formula, symmetry, method, result
C5H9N3, P212121, r²SCAN+SOC, SOC-corrected r2SCAN band gap 4.22 eV
skutterudite PrRu4As12, -, r²SCAN, electron occupation of the 4p subshell per arsenic atom 3.3; E_F-referenced center of mass of the occupied As 4p partial DOS -3.26 eV
MgNbRu2, Fm-3m, r²SCAN, average QTAIM atomic volume of Mg 4.9 Å3; average QTAIM atomic volume of Nb 13.5 Å3; average QTAIM atomic volume of Ru 21.0 Å3
Mg6PtCu5, Cmmm, r²SCAN, Im ε_inter at ħω = 0.5 eV 70; Im ε_inter at ħω = 0.75 eV 33; Im ε_inter at ħω = 1 eV 26; Im ε_inter at ħω = 1.25 eV 16; Im ε_inter at ħω = 1.5 eV 16; Im ε_inter at ħω = 2 eV 14
Ca2PdP, P21/m, r²SCAN, width of the hyperbolic region 0.11 eV; avg. Im ε_inter for λ from 800 to 2500 nm 6.6
PaTe3, P21/m, r²SCAN+rVV10, mean Bader charge on protactinium atoms 1.83 e; mean Bader charge on tellurium atoms -0.61 e
RbLiGaF6, Imma, r²SCAN, V/N 13.9 Å3/atom
Fe5Pt6Ge, Immm, r²SCAN, orbital-resolved DOS at E_F for Fe 3d (eV⁻¹ per Fe atom) 0.82; orbital-resolved DOS at E_F for Pt 5d (eV⁻¹ per Pt atom) 0.22; orbital-resolved DOS at E_F for Ge 4s (eV⁻¹ per Ge atom) 0.053; orbital-resolved DOS at E_F for Ge 4p (eV⁻¹ per Ge atom) 0.23
Mg2Rh4InSn, P4/mmm, r²SCAN, CIELAB lightness L* 78; colour parameter a* -2; CIELAB b* 5; CIELAB chroma C* 6
Na2MgSe2, Ibam, r²SCAN+rVV10, formation energy from the elements -1.33 eV/atom
La5AuTe4, I4/m, r²SCAN+rVV10, electron occupation of the 5d subshell per lanthanum atom 2.2; E_F-referenced center of mass of the occupied La 5d partial DOS -2.57 eV; electron occupation of the 4f subshell per lanthanum atom 0.2; E_F-referenced center of mass of the occupied La 4f partial DOS -2.37 eV; electron occupation of the 5d subshell per gold atom 9.5; E_F-referenced center of mass of the occupied Au 5d partial DOS -4.88 eV
In2Te3, Cm, r²SCAN+rVV10 shifted to the HSE06 gap, "refractive index (589 nm, 16° from c) 4.61; n (E ∥ b, λ = 589 nm) 3.80; RI at 589 nm (vibration direction 18° from a) 3.84"
AgUCl6, C2/m, r²SCAN+rVV10, B/G 2.17; speed of sound (longitudinal) 2.61 km s⁻¹; v_t 1.40 km s⁻¹; v_m 1.56 km s⁻¹; T_D 155 K; minimum lattice contribution to the thermal conductivity 0.33 W/(m·K)
Ni9SnGe2, P4/mmm, r²SCAN, principal EFG component V_zz at the Sn site 2.05 ×10²¹ V/m²; (V_xx − V_yy)/V_zz at the Sn site 0.00; principal EFG component V_zz at the Ge site -0.61 ×10²¹ V/m²; (V_xx − V_yy)/V_zz at the Ge site 0.00; Ge quadrupolar coupling constant C_Q (absolute value) 2.91 MHz; max. NQR freq. (Ge) 0.485 MHz
RbGaH2AsO4F3, C2/c, r²SCAN shifted to the HSE06 gap, "refractive index (589 nm, 44° from c) 1.51; n (E ∥ b, λ = 589 nm) 1.53; RI at 589 nm (vibration direction 14° from a) 1.56"
C7H6AgF3N4O3S, P21, r²SCAN+rVV10, N–H nearest-neighbor distance 1.02 Å; C–H nearest-neighbor distance 1.08 Å; C–N nearest-neighbor distance 1.33 Å; C–F nearest-neighbor distance 1.34 Å; distance between nearest carbon atoms 1.39 Å; O–S nearest-neighbor distance 1.45 Å
SrY2Se3, P-3m1, r²SCAN+rVV10, average QTAIM atomic volume of Sr 18.8 Å3; average QTAIM atomic volume of Y 16.3 Å3; average QTAIM atomic volume of Se 33.9 Å3
NbMnFeAl, F-43m, r²SCAN, calculated bandgap 0.00 eV
LaPt4Zn2Al, R-3m, r²SCAN, Pt–Al nearest-neighbor distance 2.48 Å; Pt–Zn nearest-neighbor distance 2.54 Å; La–Pt nearest-neighbor distance 3.12 Å
C10H11Cl4CuN3, P-1, r²SCAN+rVV10, m*_DOS (electrons) 16 m0; effective density of states in the conduction band at room temperature 1.7e+21 cm⁻³; spacing of the two lowest conduction bands in the spin channel of the CBM 1.44 eV; hole effective mass m_h* 31 m0; m_dh* 14 m0; valence band effective density of states N_v at room temperature 1.2e+21 cm⁻³
Ca2MnTaO6, P21/c, r²SCAN+U, mean Bader charge on calcium atoms 1.61 e; mean Bader charge on manganese atoms 1.87 e; mean Bader charge on tantalum atoms 2.97 e; mean Bader charge on oxygen atoms -1.34 e
Y2IrSn, P21/m, r²SCAN, width of the hyperbolic region 0.00 eV; avg. Im ε_inter for λ from 800 to 2500 nm 36
MnInVF6, C2, r²SCAN+U, B/G 3.29; speed of sound (longitudinal) 3.64 km s⁻¹; v_t 1.69 km s⁻¹; v_m 1.91 km s⁻¹; T_D 221 K; minimum lattice contribution to the thermal conductivity 0.59 W/(m·K)
NaLiRuCl6, P-31c, r²SCAN, principal EFG component V_zz at the Na site -0.24 ×10²¹ V/m²; (V_xx − V_yy)/V_zz at the Na site 0.52; Na quadrupolar coupling constant C_Q (absolute value) 0.615 MHz; max. NQR freq. (Na) 0.321 MHz; principal EFG component V_zz at the Li site 0.016 ×10²¹ V/m²; (V_xx − V_yy)/V_zz at the Li site 0.09
BaLaNi4Si2, P-6m2, r²SCAN, unscreened Drude plasma energy 4.96 eV; minimum unscreened plasma energy over polarizations 1.84 eV; lowest plasmon frequency 11.91 eV; −ε_1/ε_2 at 633 nm 0.19; absorptance averaged over the solar spectrum in the opaque limit 43 %; light transmittance τ_v of a 10 nm layer 36 %
Fe2CoNi5, Pbam, r²SCAN+SOC, magnetocrystalline anisotropy energy per unit volume 0.052 MJ/m³; magneto-crystalline anisotropy energy E_MCA 0.0035 meV per magnetic atom; μ₀H_K 0.086 T; magnetic hardness parameter κ 0.17; BH_max limit 98 kJ/m³; magnetic polarization J (spin only) 1.52 T
CaIr4Zn8, I4/mmm, r²SCAN, Im ε_inter at ħω = 3 eV 7.8; Im ε_inter at ħω = 5 eV 7.6
BaBeH4, P42/nmc, r²SCAN, conduction-band effective mass 0.49 m0
Rb4SrPu3O12, Im-3m, r²SCAN, magnetic moment 0.30 μB/atom
BaCuF6, R-3m, r²SCAN, formation energy from the elements -2.43 eV/atom
Sr6Ge2NS, P21/c, r²SCAN+rVV10, bulk resistivity times mean free path along the axis where the product is largest 155 ×10⁻¹⁶ Ω m²; current spin polarization -97 %
Mg2TaPd8, C2/m, r²SCAN, volume-normalized absorption cross section of a small nanosphere in water (400–700 nm) 12 μm²/μm³; volume-normalized absorption cross section of a small nanosphere in water (700–1350 nm) 4.2 μm²/μm³